We ran DFT-PBE on CdZnSeTe (R3m) (ε_biax = +2.4% in the (10-10) plane) (remark: without LO-TO splitting) and found that its highest-frequency Γ mode without LO–TO splitting is 162 cm^-1.
We ran DFT-PBEsol on In2SbCl (Pmn21) (+1% uniaxial strain along [010]) (remark: without LO-TO splitting) and found that its highest-frequency Γ mode without LO–TO splitting is 215 cm^-1.
We ran MACE-MPA-0 (machine-learned potential) on RbTiOSe (Pmm2) (remark: without LO-TO splitting) and found that its highest-frequency Γ mode without LO–TO splitting is 356 cm^-1.
We ran PET-OMat-S (machine-learned potential) on MgSnO2 (P3m1) (remark: without LO-TO splitting) and found that its highest-frequency Γ mode without LO–TO splitting is 518 cm^-1.
We ran DFT-PBE on GeHf2N4 (I-42d) (remark: without LO-TO splitting) and found that its highest-frequency Γ mode without LO–TO splitting is 764 cm^-1.
We ran GFN1-xTB (tight binding) on Al3InP4 (P-43m) (+1% uniaxial strain along [001], other dimensions held) (remark: without LO-TO splitting) and found that its highest-frequency Γ mode without LO–TO splitting is 353 cm^-1.
When CuPt-ordered GaAlAs2 (uniaxial strain ∥ [0001]: +1.2%) is calculated with DFT-PBEsol (remark: without LO-TO splitting), the highest-frequency Γ mode without LO–TO splitting is 352 cm^-1.
We ran DFT (LDA) on Cd4SSe2Te (P3m1) (remark: without LO-TO splitting) and found that its highest-frequency Γ mode without LO–TO splitting is 287 cm^-1.
When Sr2HfTiO6 (Pmm2) is calculated with SevenNet-l3i5 (machine-learned potential) (remark: without LO-TO splitting), the highest-frequency Γ mode without LO–TO splitting is 741 cm^-1.
When WN (P6_3mc) is calculated with vdW-DF (remark: without LO-TO splitting), the highest-frequency Γ mode without LO–TO splitting is 686 cm^-1.
We ran MACE-MPA-0 (machine-learned potential) on Au3Cu3Sn2 (Pmm2) (remark: doubtful: it relaxed to a cell whose proportions differ from the given one's by over 8%; without LO-TO splitting) and found that its highest-frequency Γ mode without LO–TO splitting is 181 cm^-1.
When Sr5Zn4Al (P4/mmm) is calculated with DFT-PBEsol (remark: without LO-TO splitting), the highest-frequency Γ mode without LO–TO splitting is 195 cm^-1.
We ran SevenNet-l3i5 (machine-learned potential) on B1 HfN (remark: without LO-TO splitting) and found that its highest-frequency Γ mode without LO–TO splitting is 439 cm^-1.
We ran PET-MAD-S 1.6 (machine-learned potential) on an atomically thin sheet of Sn3PbO4 (uniaxial ΔL/L0 = -1.6% along the in-plane direction orthogonal to a shortest lattice vector) (remark: without LO-TO splitting) and found that its highest-frequency Γ mode without LO–TO splitting is 557 cm^-1.
When Al2PSb (R3m) is calculated with PET-MAD-S 1.6 (machine-learned potential) (remark: without LO-TO splitting), the highest-frequency Γ mode without LO–TO splitting is 409 cm^-1.
When nickeline (NiAs) (P6_3/mmc) is calculated with DFT-PBEsol (remark: without LO-TO splitting), the highest-frequency Γ mode without LO–TO splitting is 295 cm^-1.